First-principles data

hexagonal Si3N4 (10-10)/rutile-type CoF2 (100) stack
functional: r²SCAN+rVV10 with HSE06 band edges
valence band lineup (Si3N4 measured from CoF2): -0.11 eV
conduction band lineup (Si3N4 measured from CoF2): 0.72 eV

Pm-3m TlBr(100) on P-43m Cu3TaS4(100)
functional: r²SCAN+rVV10 with HSE06 band edges
valence band lineup (TlBr measured from Cu3TaS4): 0.06 eV
conduction band lineup (TlBr measured from Cu3TaS4): -0.93 eV